Calculated properties

amorphous SiO2 film surface with an areal OH density of 4.1/nm², bis(cyclopentadienyl)dimethylhafnium adsorbed on a full inhibitor layer of (dimethylamino)trimethylsilane (bound by SiMe3(NMe2) + H* → SiC3H9* + C2H7N; 2.8 per nm²), 1.45 nm² supercell by transition-state theory on ωB97M-V//r²SCAN+rVV10 (remark: not checked against measurements; one patch of a glass that a learned potential made; the slab has a lower form; with estimated vibrations) -> log10 k_des (k_des in s⁻¹) for desorption of the intact molecule at 150 °C 10.7, log10 k_des (k_des in s⁻¹) for desorption of the intact molecule at 250 °C 12.1, log10 k_des (k_des in s⁻¹) for desorption of the intact molecule at 350 °C 13.0
clean tungsten (110) surface, bis(tert-butylimido)bis(dimethylamido)molybdenum adsorbed on a full inhibitor layer of trimethoxy(propyl)silane (bound by Si(nPr)(OMe)3 → SiC5H13O2* + CH2O* + ½ H2; 2.0 per nm²), 1.48 nm² supercell by transition-state theory on rev-vdW-DF2//r²SCAN+rVV10 (remark: not checked against measurements; with estimated vibrations) -> log10 k_des (k_des in s⁻¹) for desorption of the intact molecule at 150 °C 12.0